compound & symmetry & system & theory & remark & result \\
\hline
monoclinic hafnium oxide & P2$_1$/c, no. 14 & magnesium–tungsten complex ($\mathrm{Mg_{Hf}}$–$\mathrm{W_{Hf}}$), charge +1, spin 1/2, about C1 symmetry, nucleus: O with 1 Mg at 2.01 Å and 2 Hf at 2.01 to 2.05 Å, 2.75 Å from the atom with the most spin & r2SCAN on HSE06 geometries & this charge is never the stable one; in a test radical the isotropic part was over 25% off the all-electron value & ¹⁷O hyperfine coupling (A$_{xx}$ + A$_{yy}$ + A$_{zz}$)/3 -9.41 MHz; ¹⁷O anisotropic hfi parameter (A∥ − a)/2 -8.00 MHz \\
β-Ga2O3 & C2/m & Tc on Ga's site, charge +3, spin 1/2, on the Ga site with 4 O at a mean 1.84 Å, about Cs symmetry, nucleus: O with 1 Tc at 1.73 Å and 2 Ga at 2.19 to 2.20 Å, 1.73 Å from the atom with the most spin & HSE06 & - & ¹⁷O hyperfine coupling (A$_{xx}$ + A$_{yy}$ + A$_{zz}$)/3 -7.62 MHz; ¹⁷O anisotropic hfi parameter (A∥ − a)/2 -16.2 MHz; C$_Q$(¹⁷O) 4.36 MHz; nuclear quadrupole coupling asymmetry η 0.52; integrated spin magnetization in the atom's Voronoi volume 0.074 electrons; s-orbital spin population in the atom's PAW sphere 0.001 electrons \\
alpha-alumina & R$\bar{3}$c, no. 167 & germanium–zinc complex ($\mathrm{Ge_{Al}}$–$\mathrm{Zn_{Al}}$), charge +1, spin 1/2, about C1 symmetry, nucleus: O with 4 Al at 1.86 to 1.98 Å, 4.62 Å from the atom with the most spin & r2SCAN on HSE06 geometries & in a test radical the isotropic part was over 25% off the all-electron value & ¹⁷O hyperfine coupling (A$_{xx}$ + A$_{yy}$ + A$_{zz}$)/3 -5.24 MHz; ¹⁷O anisotropic hfi parameter (A∥ − a)/2 -5.97 MHz \\
monoclinic zirconia & P2$_1$/c, no. 14 & hafnium–titanium complex ($\mathrm{Hf_{Zr}}$–$\mathrm{Ti_{Zr}}$), charge -1, spin 1/2, about C1 symmetry, nucleus: O with 1 Hf at 2.12 Å, 1 Ti at 2.18 Å and 2 Zr at 2.23 Å, 2.18 Å from the atom with the most spin & PBEsol on HSE06 geometries & - & ¹⁷O hyperfine coupling (A$_{xx}$ + A$_{yy}$ + A$_{zz}$)/3 2.04 MHz; ¹⁷O anisotropic hfi parameter (A∥ − a)/2 -2.42 MHz; C$_Q$(¹⁷O) 0.72 MHz; integrated spin magnetization in the atom's Voronoi volume 0.018 electrons \\
ordered Hf$_{0.5}$Zr$_{0.5}$O$_2$ & Pc, no. 7 & tantalum–hydrogen complex ($\mathrm{Ta_{Hf}}$–$\mathrm{H_{i}}$), polar orthorhombic phase, Hf and Zr in alternate (001) planes, charge -1, spin 1/2, about C1 symmetry, nucleus: O with 1 Hf at 2.09 Å, 1 H at 2.10 Å, 2 Zr at 2.10 to 2.43 Å and 1 Ta at 2.20 Å, 2.2 Å from the atom with the most spin & HSE06 & - & ¹⁷O hyperfine coupling (A$_{xx}$ + A$_{yy}$ + A$_{zz}$)/3 0.31 MHz; ¹⁷O anisotropic hfi parameter (A∥ − a)/2 -4.13 MHz; C$_Q$(¹⁷O) -1.54 MHz; nuclear quadrupole coupling asymmetry η 0.78; integrated spin magnetization in the atom's Voronoi volume 0.038 electrons; spin-up minus spin-down p occupation in the atom's PAW sphere 0.007 electrons \\
MgO & Fm-3m & Li on Mg's site next to a vacancy of Mg, charge 0, spin 1/2, about C2v symmetry, nucleus: O with 5 Mg at 2.00 to 2.06 Å, 3.07 Å from the atom with the most spin, mean of 2 alike & DD-PBE0 on HSE06 geometries & - & ¹⁷O hyperfine coupling (A$_{xx}$ + A$_{yy}$ + A$_{zz}$)/3 -2.81 MHz; ¹⁷O anisotropic hfi parameter (A∥ − a)/2 -1.97 MHz; C$_Q$(¹⁷O) 1.08 MHz; integrated spin magnetization in the atom's Voronoi volume 0.010 electrons \\